DFT results

At the r²SCAN level, PrAuPb in P6₃/mmc shows a mean atomic volume of 27 Å^3/atom.
At the r2SCAN+rVV10 level, CsGaSe₃ in P2₁/c shows a formation enthalpy of -0.9 eV per atom.